DFT results

According to hybrid DFT (HSE06), Mo2C (P-3m1, trigonal) has a volume per atom of 12.2 Å³/atom.

At the DFT (r2SCAN) level, Nb3Hg (Pm-3n) shows a volume per atom of 18.4 Å³/atom.

At the DFT-PBEsol level, KGeO2H (Cmcm) shows a volume per atom of 22.8 Å³/atom.

According to DFT (r2SCAN), Ca2PtRh3 (R-3m, rhombohedral) has a volume per atom of 17.8 Å³/atom.